Simulation summary

Formula & System & Functional & Remark & new Hf–F bond length in the product [angstrom] \\
\hline
bare amorphous HfO2 & etch step *HfF2 + HF(g) → *HfF2-F + H (on 1 O) (HF splitting its H-F bond; once the site has reacted with 2 HF), 1.19 nm² cell & r²SCAN+rVV10 & one patch of a glass that a learned potential made; the reference surface relaxed to a lower form; the site starts with other ligands than the equation's & 2.34 \\